Crystal, Space group, Functional, Formation energy from the elements [eV/atom], observed
CsB3H, I4/mmm, DFT (PBEsol), -0.23, -
CsBeNbSe4, I-4, r2SCAN meta-GGA, -1.07, -
Ag2Co2O7, Fd-3m, r2SCAN meta-GGA, -0.57, -
Sn3Te4, R-3m, r2SCAN+rVV10, -0.25, -
Li₂Co₁₂Ni₇, #156, r2SCAN meta-GGA, 0.02, -
Ga2N, Cm, r2SCAN meta-GGA, -0.34, -
YFeAl₂, #63, r2SCAN meta-GGA, -0.33, -
SrCa3Mn8O16, Pm, HSE06 hybrid DFT, -2.24, -
LiSr₂Mg₂ScN₄, #11, r2SCAN meta-GGA, -1.02, -
AgNb₂Se₄, #166, r2SCAN+rVV10, -0.81, -
K₂MgTe₂, #72, r2SCAN+rVV10, -1.23, -
SbF₅ (antimony(V) fluoride), #15, r2SCAN+rVV10, -2.43, -
Zr₂HTe, #129, r2SCAN+rVV10, -0.74, -
pyrochlore Tm₂Pt₂O₇, -, r2SCAN+rVV10, -2.35, -
Ga₂W₆N₉, #189, r2SCAN meta-GGA, -0.42, -
K₂Ba₉Sn₃O₄, #65, r2SCAN+rVV10, -1.62, -
Li₇Ge₂B₃O₁₂, #82, B3LYP, -2.34, -
Ta3Nb7Pd16, Pmmm, r2SCAN meta-GGA, -0.39, -
Ta2Co2GeSi, I-42d, r2SCAN meta-GGA, -0.55, -
LiLa₇Ni₈O₁₆(O₂)₈, #1, r2SCAN+U, -1.72, -
Mn₃N, #65, r2SCAN meta-GGA, -0.37, "Mn3N (phase not stated): formation enthalpy -31.2 kcal/mol, or -0.338 eV/atom (298 K)"
Os₂ZnGa₂, #139, r2SCAN meta-GGA, 0.09, -
CoMn₂Ti₃(PO₄)₆, #146, r2SCAN+U, -2.64, -
Pd₅Zn₂₁, #42, r2SCAN meta-GGA, -0.31, -
Na2Lu4Si8PN17, Cm, r2SCAN meta-GGA, -1.40, -
Hf₄AgHg₂N₂, #10, r2SCAN meta-GGA, -0.91, -
Pd₃Cu₂₂Ag₂Au₉, #12, r2SCAN meta-GGA, -0.04, -
LiGaS₂ (lithium gallium disulfide), #122, r2SCAN meta-GGA, -1.19, -
BiF₅ (bismuth(V) fluoride), #87, r2SCAN+rVV10, -1.98, -
Ni2In-type calcium difluoride, -, r2SCAN meta-GGA, -4.05, "CaF2 (Fm-3m): formation enthalpy -1220 kJ/mol, or -4.215 eV/atom (298 K)"
CsBa₂W₂ReO₁₂, #2, r2SCAN meta-GGA, -2.59, -
RbAsS₆, #31, r2SCAN+rVV10, -0.35, -